First-principles data

ScDyCaSe4 (Pnma) by HSE (remark: 4f levels left out) → theoretical Eg 1.79 eV
BaSn3S4 (Pm) by r²SCAN+rVV10 → theoretical Eg 1.01 eV